First-principles data

Task: estimate the optPBE-vdW result for Hg2Zn4S2Te3Se (space group Cm) (remark: doubtful: it includes the strain energy of another functional's geometry).
Answer: enthalpy of mixing ΔH$_{mix}$ from the P3m1 end members HgZn$_{2}$SSe$_{2}$ and HgZn$_{2}$STe$_{2}$ 1.824 meV/atom

Task: estimate the LDA result for the Au$_{2}$Ag$_{3}$ (10$\bar{1}$1) surface (space group R$\bar{3}$m, #166) (film thickness 9.9 Å).
Answer: work function 5.0 eV

Q: What does r2SCAN-L give for lead at the tin position (8-fold site) in La$_{2}$Rh$_{4}$AgSn$_{3}$ (space group C222, #21) (on 1 of 9 sublattice sites)?
A: The density of states N(E) averaged over approximately E$_{F}$ ± 0.4 eV is 0.580 states/eV per atom.

Task: estimate the r2SCAN result for ordered ZnS$_{0.25}$Te$_{0.75}$ (space group Cm, #8).
Answer: median energy of optical transitions 5.202 eV

Q: What does HSE03 give for the (10-10) surface of rhombohedral KLi2AsBr6 (space group R-3) (7.7 Å film)?
A: The theoretical bandgap is 2.1 eV.

Q: What does PBEsol give for a (010) film of CaAgGe2 (about 8 Å thick (on the ordered crystal's own axes), with Cu for the outermost Ag)?
A: The work function is 4.0 eV.

Task: estimate the PBEsol result for the (001) surface of AuHgS (space group C2/m) (19.4 Å film).
Answer: E$_{surf}$ 0.6 J/m²

Q: What does r2SCAN give for a free-standing 2D crystal of Ge$_{2}$AlTaO$_{6}$?
A: The length of lattice vector a is 4.964 Å and the geometric thickness (center to center of the outermost atoms) is 4.121 Å.

Task: estimate the r2SCAN+D3(BJ)-ATM result for the Ba$_{3}$In$_{2}$O$_{4}$S$_{2}$ (101) surface (space group I4/mmm, #139) (film thickness 8.4 Å).
Answer: CBM depth below vacuum 3.8 eV

Task: estimate the r2SCAN result for the Pd$_{2}$NiTe$_{2}$ (010) surface (space group Ibam, #72) (film thickness 22.5 Å).
Answer: ⟨d$_{NN}$⟩ 2.580 Å, slab thickness between the outermost nuclei 20.59 Å and shortest interatomic distance 2.518 Å

Q: What does PBEsol give for LaY2In3Se6 (space group C2/m)?
A: The formation energy from the elements is -1.3 eV per atom.

Task: estimate the r2SCAN+rVV10 result for a neutral H interstitial in AcCoOsO6 (space group P312) (27-atom cell).
Answer: density of states N(E) averaged over approximately E$_{F}$ ± 0.4 eV 0.230 states/eV per atom, DOS spin polarization near E$_{F}$ 92.95 %, cell spin magnetic moment 7 μB and largest local spin magnetic moment μ$_{spin}$ 1.349 μB